First-principles data

PaNi (Cmcm) / r²SCAN / net spin moment: 0.00 μ_B/atom
ZnB2O4 (R-3, no. 148) / HSE / net spin moment: 0.00 μ_B/atom
ilmenite-type NaNbO3 / HSE / net spin moment: 0.00 μ_B/atom
Sr2ZnTaO5F (Pc, no. 7) / r2SCAN+rVV10 / net spin moment: 0.00 μ_B/atom
NaAgSc2O4 (P-3m1, no. 164) / r2SCAN+rVV10 / net spin moment: 0.00 μ_B/atom
Pd5ZnI (P4/mmm, no. 123) / GGA-PBEsol / net spin moment: 0.00 μ_B/atom
Li11Mg2N5 (P63/mmc, no. 194) / r²SCAN / net spin moment: 0.00 μ_B/atom
Ba3InS4Cl (I4/mcm, no. 140) / r2SCAN+rVV10 / net spin moment: 0.00 μ_B/atom